DFT results

Formula & Symmetry & Case & Theory & Remark & Result & experiment \\
\hline
NbP & I41md & - & PET-OMAD-S (machine-learned potential) & - & average volume per atom 15.6 Å³ per atom & - \\
CaLa₂HfO₆ & R3 & - & HSE06 & - & calculated direct gap E_g,dir 6.272 eV & - \\
LaCuAl₂Ga & I4mm & +3% biaxial strain in the (001) plane, other dimensions held & PBEsol & without LO-TO splitting & maximum zone-center phonon frequency (no LO-TO splitting) 276 cm^-1 & - \\
Mg₃Y₆Al₂In & Immm & - & vdW-DF2 & - & near-Fermi-level density of states (DOS, window half-width ≈ 0.4 eV) 0.660 states/eV per atom & - \\
Hf₂RhCu₃ & P4mm & - & PBEsol & - & average volume per atom 15.0 Å³ per atom & - \\
TaPtAl & I4mm & - & SOGGA & - & average volume per atom 15.2 Å³ per atom & - \\
BaSr3Cl4F4 & I4mm & - & HSE06 & - & average volume per atom 23.0 Å³ per atom & - \\
Ga₄Al₂N₄SbP & Cm & +3% biaxial strain in the (100) plane & SOGGA & - & calculated VBM–CBM gap 0.00 eV & - \\
MnFe₂Pt₃ & P4/mmm & - & HSE06 & not the ground state & near-Fermi-level density of states (DOS, window half-width ≈ 0.2 eV) 0.321 states/eV per atom; DOS spin polarization near E_F -37.89 %; maximum local spin moment 4.380 μB & - \\
Ba4SSe3 & Cmmm & -1.2% biaxial strain in the (100) plane & PET-OMAD-S+D3(BJ) (machine-learned potential) & - & strain energy per atom 2.474 meV atom⁻¹; mean in-plane stress σ_∥ (positive = tensile) -1.014 GPa & - \\
V3Si & P4/mmm & - & PBEsol & - & in-plane ρλ product 10.49 10⁻¹⁶ Ω m²; (ρλ)_c 9.076 10⁻¹⁶ Ω m² & - \\
YRhTe & F4̄3m & -2.4% biaxial strain in the (111) plane & r²SCAN0 & - & calculated direct gap E_g,dir 1.630 eV & - \\
Ga4AlP2Bi3 & R3m & - & r2SCAN & - & average volume per atom 27.0 Å³ per atom & - \\
Co₂Ni₂GeSi & P4mm & - & r2SCAN & doubtful & average volume per atom 11.6 Å³ per atom & - \\
theta-MnN & I4/mmm & +0.8% biaxial strain in the (001) plane & r2SCAN & - & near-Fermi-level density of states (DOS, window half-width ≈ 0.4 eV) 0.298 states/eV per atom; maximum zone-centre phonon frequency ω_max of the modelled cell 563.9 cm^-1; maximum local spin moment 3.468 μB; strain energy per atom 1.487 meV atom⁻¹; mean in-plane stress σ_∥ (positive = tensile) 3.183 GPa & unstrained MnN (θ, tetragonally distorted rocksalt, I4/mmm): ordered moment = 3.3 μB (for Mn, 298 K, neutron powder diffraction) \\
PdAu₃ & Pmm2 & - & EAM (force field) & - & average volume per atom 16.5 Å³ per atom & - \\
PtNi₃Ge₂ & P4mm & - & MACE-MPA-0 (machine-learned potential) & - & average volume per atom 13.3 Å³ per atom & - \\
K2IBr3 & C2/m & - & HSE06 & - & average volume per atom 43.8 Å³ per atom & - \\
ordered CdBr₁.₅Cl₁.₅ & C2 & at 1.5 GPa & r2SCAN & without LO-TO splitting & maximum zone-center phonon frequency (no LO-TO splitting) 264 cm^-1 & - \\
Lu₂VAsO₈ & I4̄m2 & - & r2SCAN & - & total (electronic + ionic) dielectric constant 10.5 & - \\
LiPbSb & F4̄3m & - & vdW-DF3-opt2 & without LO-TO splitting & maximum zone-center phonon frequency (no LO-TO splitting) 174 cm^-1 & - \\
TaIr2In & I4/mmm & - & r2SCAN & - & formation enthalpy -0.46 eV atom⁻¹ & - \\
TaWNb₂P₄ & Fmm2 & - & r2SCAN & - & resistivity ρ at 300 K 20.2 uOhm cm & - \\
K₂TeBr₄I₂ & C2/m & - & r2SCAN & - & unit-cell edge length a 13.57 Å; unit-cell edge length b 7.708 Å; unit-cell edge length c 7.945 Å; mass density 3.779 g/cm^3; ⟨d_NN⟩ 2.932 Å; lattice angle β of the conventional cell 124.5 ° & - \\
AlHF₂ & C2/c & - & LDA & - & average volume per atom 9.7 Å³ per atom & - \\
CsLuS₂ & P6₃/mmc & - & rMS-RPBEl & - & average volume per atom 28.7 Å³ per atom & - \\
TaNiSi & F4̄3m & +2% biaxial strain in the (001) plane & LDA & - & average volume per atom 14.7 Å³ per atom & - \\
KGaC & P6₃/mmc & - & HSE06 & - & average volume per atom 18.1 Å³ per atom & - \\
Al₃PAsSb & Cm & +2.25% shear strain between [010] and [001] & r²SCAN-L & - & calculated VBM–CBM gap 0.96 eV & - \\
Mg₂Sc₂Cu & I4/mmm & -1% uniaxial strain along [100] & HSE03 & - & near-Fermi-level density of states (DOS, window half-width ≈ 0.2 eV) 0.482 states/eV per atom & - \\
In₂Al₄P₃As₃ & P3m1 & - & MACE-MPA-0 (machine-learned potential) & - & average volume per atom 23.9 Å³ per atom & - \\
LaHTe₂ & P2₁/m & - & BLYP & - & average volume per atom 33.3 Å³ per atom & - \\